Computed values

ordered Hf₀.₅Zr₀.₅AuGa in P6̄m2
functional: DFT (r2SCAN)
r2SCAN plasma frequency: 2.23 eV
electrical resistivity of a square nanowire 8 nm wide at room temperature (r2SCAN): 105.8 micro-ohm cm
ρph(77 K) from Ziman's formula with r2SCAN: 10.37 micro-ohm cm
temperature coefficient of the phonon-limited resistivity at room temperature in r2SCAN: 0.35 % per K
r2SCAN Drude scattering time τ at room temperature: 18.2 fs
ρ_max/ρ_min over crystal directions: 2.13

LiMgPtSb in F4̄3m
functional: DFT (r2SCAN)
r2SCAN plasma frequency: 2.41 eV
ρph(77 K) from Ziman's formula with r2SCAN: 8.16 micro-ohm cm
relative temperature coefficient of the electron-phonon resistivity, d(ln ρ)/dT, at room temperature: 0.35 % per K
r2SCAN Drude scattering time τ at room temperature: 20.0 fs
resistivity anisotropy ρ_max/ρ_min (r2SCAN): 1
ρph(300 K) along the best-conducting direction (r2SCAN): 41.93 micro-ohm cm